Simulation summary

Within DFT-r2SCAN, YGa6Al [P4/mmm] is found to have a shear modulus of 21.2 GPa, a Young's modulus of 57.7 GPa, a Poisson ratio of 0.36, a density of 6.04 g/cm³, a hydrostatic bulk modulus of 67.7 GPa and a universal anisotropy index of 3.7.